Compound  Space group  Case  Theory  DOS near EF (about ±0.2 eV) [states/eV per atom]
Mg3Ga  No. 187  -  HISS  0.321
Sc5Zn4Al  P4/mmm  (101) surface, 6.5 Å film  DFT-PBEsol  1.086
MgPtPd4  No. 65  (010) surface, film thickness 5.8 Å  DFT-r2SCAN  1.132
SrZn2  No. 194  (11-20) surface, film thickness 8.7 Å  HSEsol  0.476